According to ωB97X-D3(BJ), the gas-phase oxidative addition MoCp(CO)(NO) + HBr → MoHCpBr(CO)(NO) has a r(Br-H) for the reacting bond of reactant 2 of 1.42 Å, a Mayer bond order of the reacting Br-H bond in the second reactant of 0.99 and a Hirshfeld charge at the Br center of the second reactant of -0.10 e.